r²SCAN predicts that MgCoZn (Imma, #74) has a G-modulus of 55 GPa and an elastic modulus (E) of 139 GPa.